First-principles data

SrPtAs₂ (P2/m, no. 10)
functional: DFT (PBEsol)
bulk modulus: 65 GPa